Zn7Se2Te5 [#8], chlorine at the tellurium position (site 5 of 5), 1 of 15 replaced
functional: HSE06
calculated largest energy gap near the Fermi level: 1.373 eV
calculated electronic gap between occupied and empty levels: 0.000 eV

Ca3Bi2Sb [#193], titanium at the calcium position, doped with 5.56% titanium
functional: r2SCAN
remark: doubtful: the k-mesh, or the interpolation on it, may be too coarse
unit cell dimension a: 8.352 Å
lattice parameter c: 6.622 Å
average bond length at the dopant site (6 nearest neighbors): 2.984 Å
per-atom volume change ΔV/V0: -2.401 %

FeCoGa2 [#123]
functional: PBEsol
N(E) within ~0.4 eV of EF: 0.858 states/eV per atom
spin polarization near the Fermi level: -21.99 %
highest spin magnetic moment among all atomic sites: 0.406 Bohr magnetons

RbTe [#55], calcium at the rubidium position, 1 of 16 replaced
functional: r²SCAN+D4
remark: doubtful: the cells may be in different spin or electronic states, so their differences needn't come from the stated change
calculated largest energy gap near the Fermi level: 0.487 eV

La2CoSi(11-20) surface [#160], 10.1 Å thin film
functional: HISS
WF: 2.92 eV

La3Al3Si [Imm2]
functional: r2SCAN
volume per atom: 27.0 A^3/atom

CuTi2Sb3 [#115], arsenic at the antimony position (5-fold site), 1 of 12 replaced
functional: r2SCAN
unit cell dimension a: 3.769 Å
lattice parameter c: 8.230 Å
average bond length at the dopant site (5 nearest neighbors): 2.729 Å
per-atom volume change ΔV/V0: -1.375 %

BaMg2Ga6 [#71], indium at the gallium position (3-fold site), 1 of 24 replaced
functional: PBEsol
substitution energy E_sub: 0.54 eV

Cd3Zn4SSe6 [#8], indium at the cadmium position (site 1 of 3), doped with 11.1% indium
functional: HSE06
calculated largest energy gap near the Fermi level: 1.620 eV
calculated electronic gap between occupied and empty levels: 0.000 eV

In2Ga3P3Sb2 [#8]
functional: PBEsol
calculated electronic gap between occupied and empty levels: 0.000 eV

NaLiH2S2 [#5], arsenic at the sulfur position, 1 of 8 replaced
functional: PBEsol+D3
calculated largest energy gap near the Fermi level: 1.576 eV
calculated electronic gap between occupied and empty levels: 0.177 eV

RhNiZn2(110) surface [#225], 6.2 Å thin film
functional: r2SCAN
N(E) within ~0.2 eV of EF: 0.578 states/eV per atom

SrH2S2 [P-3m1]
functional: HSEsol
effective mass of electrons: 0.62 m_0

BaMg2Au [Cmcm]
functional: LDA
N(E) within ~0.2 eV of EF: 0.589 states/eV per atom

BeZn4Te5 [#82]
functional: LDA
calculated VBM–CBM gap: 1.40 eV

Na2Te3Mo3O16 [#5], neutral oxygen vacancy (site 1 of 8), 24 atoms per supercell
functional: DD-RSH-CAM
calculated electronic gap between occupied and empty levels: 3.043 eV